Calculated properties

clean GaP(110), reaction Al (adatom) + Ga (top layer) → Al (top layer) + Ga (adatom) (incorporation of an adatom), 1.25 nm² cell by RPBE//r2SCAN+rVV10 (remark: not checked against measurements) -> energy change on incorporation (negative if favorable) -0.73 eV
GaAs(110) clean surface, reaction Te (adatom) + As (top layer) → Te (top layer) + As (adatom) (incorporation of an adatom), periodic surface cell, 1.35 nm² by r2SCAN+rVV10 (remark: not checked against measurements) -> energy change on incorporation (negative if favorable) 0.12 eV
InAs(110) clean surface, reaction Sb (adatom) + As (top layer) → Sb (top layer) + As (adatom) (incorporation of an adatom), periodic surface cell, 1.57 nm² by RPBE//r2SCAN+rVV10 (remark: not checked against measurements) -> energy change on incorporation (negative if favorable) 0.32 eV
InAs(110) clean surface, reaction Be (adatom) + In (top layer) → Be (top layer) + In (adatom) (incorporation of an adatom), periodic surface cell, 1.57 nm² by RPBE//r2SCAN+rVV10 (remark: not checked against measurements) -> energy change on incorporation (negative if favorable) -1.97 eV